| crystal | space group | theory | result |
|---|---|---|---|
| CaN6Ta4 | Cmcm | r2SCAN | states at Fermi level with spin-orbit coupling 0.16 per eV per atom; cohesive energy with spin-orbit coupling 6.85 eV/atom |
| Ta4Nb3V | P4/mmm | r2SCAN | states at Fermi level with spin-orbit coupling 1.23 per eV per atom; cohesive energy with spin-orbit coupling 6.72 eV/atom |
| AuNiSe4 | P2/m | r2SCAN | states at Fermi level with spin-orbit coupling 0.24 per eV per atom |
| HfMgScZr3 | P2_1/m | r2SCAN | states at Fermi level with spin-orbit coupling 0.82 per eV per atom; cohesive energy with spin-orbit coupling 4.69 eV/atom |
| YTaFe | P4/nmm | r2SCAN | states at Fermi level with spin-orbit coupling 0.77 per eV per atom; cohesive energy with spin-orbit coupling 5.29 eV/atom |
| BiIn4Sn | Pmma | r2SCAN | states at Fermi level with spin-orbit coupling 0.43 per eV per atom |
| Sn4TiV | I4/mcm | r2SCAN | states at Fermi level with spin-orbit coupling 0.43 per eV per atom |
| BIr3Mg | P-62m | r2SCAN | states at Fermi level with spin-orbit coupling 0.55 per eV per atom; cohesive energy with spin-orbit coupling 5.80 eV/atom |
| UCr4C4 | I4/m | r2SCAN | states at Fermi level with spin-orbit coupling 0.48 per eV per atom |
| BRu6W2 | Fm-3m | r2SCAN | states at Fermi level with spin-orbit coupling 0.38 per eV per atom; cohesive energy with spin-orbit coupling 6.55 eV/atom |
| IrNi2Y6 | Immm | r2SCAN | states at Fermi level with spin-orbit coupling 0.70 per eV per atom; cohesive energy with spin-orbit coupling 4.84 eV/atom |
| Ca2Au4InSi3 | P-4m2 | r2SCAN | states at Fermi level with spin-orbit coupling 0.34 per eV per atom |
| Ni4PtV3 | I4/mmm | r2SCAN | states at Fermi level with spin-orbit coupling 0.90 per eV per atom; cohesive energy with spin-orbit coupling 4.91 eV/atom |
| GeLa2P3Pt4 | P-4m2 | r2SCAN | states at Fermi level with spin-orbit coupling 0.35 per eV per atom |
| InSb2Ti5 | I4/mcm | r2SCAN | states at Fermi level with spin-orbit coupling 0.69 per eV per atom |
| RhSbSr | Pnma | r2SCAN | states at Fermi level with spin-orbit coupling 0.60 per eV per atom |